First-principles data

[ωB97M-V//ωB97X-D3(BJ)] gaseous AlMe2(hmds), name: (bis(trimethylsilyl)amido)dimethylaluminium: vertical ionization energy = 8.46 eV
[r2SCAN-D4//ωB97X-D3(BJ)] gaseous NbO(OH)(OiPr)2, name: hydroxodiisopropoxooxoniobium (remark: not checked against measurements): vertical ionization energy = 9.23 eV, adiabatic ionization energy = 9.01 eV, adiabatic electron affinity = -0.04 eV, anion vertical detachment energy = 0.91 eV
[CCSD(T)//ωB97X-D3(BJ)] gaseous Se(OiPr)2, name: diisopropoxoselenium (remark: not checked against measurements): vertical ionization energy = 8.39 eV, adiabatic ionization energy = 7.89 eV, adiabatic electron affinity = 0.79 eV, anion vertical detachment energy = 2.67 eV
[ωB97M-V//ωB97X-D3(BJ)] gaseous Y(iPr)Cl2, name: dichloro(isopropyl)yttrium (remark: not checked against measurements): vertical ionization energy = 8.49 eV, adiabatic ionization energy = 7.62 eV, vertical electron affinity = 0.75 eV, adiabatic electron affinity = 0.94 eV, anion vertical detachment energy = 1.09 eV
[B2GP-PLYP-D3(BJ)//ωB97X-D3(BJ)] gaseous VCl3(OtBu), name: (tert-butoxo)trichlorovanadium (remark: not checked against measurements): vertical ionization energy = 7.60 eV, adiabatic ionization energy = 7.41 eV, vertical electron affinity = 2.27 eV, adiabatic electron affinity = 2.92 eV, anion vertical detachment energy = 3.36 eV
[r2SCAN-D4//ωB97X-D3(BJ)] gaseous CoCp(CO)(SMe2), name: carbonyl(cyclopentadienyl)(dimethyl sulfide)cobalt (remark: not checked against measurements; the double hybrid and the other functionals disagree; a ground state's spin is unsure): vertical ionization energy = 6.29 eV, adiabatic ionization energy = 6.09 eV, adiabatic electron affinity (the anion is in loosely held pieces) = 0.32 eV